Simulation summary

When Zr4LiAlC2 (space group P-6m2) is calculated with PET-OMat-S (machine-learned potential) (remark: without LO-TO splitting), the highest Γ-point phonon frequency is 557 cm^-1.
We ran PBEsol on Al<sub>2</sub>LiNaO<sub>4</sub> (space group C2/m, No. 12) ([001], [010] shear strain component = +3.6%) and found that its wavenumber of the lowest-lying optical phonon at the Brillouin zone centre (negative if imaginary) is 172.5 cm^-1.
When Sn3Se4Te2 (space group P3m1) is calculated with LAK, the mean density of states in a window of roughly ±0.2 eV centred on E<sub>F</sub> is 0.183 states/eV per atom.
We ran PBE on ordered Hf<sub>0.75</sub>Zr<sub>0.25</sub>O<sub>2</sub> (space group P4/mmm, No. 123) and found that its length of lattice vector a is 3.604 Å, its cell parameter along the c axis is 10.19 Å, its mass per unit volume is 9.463 g/cm³ and its nearest-neighbor distance averaged over all atoms is 2.206 Å.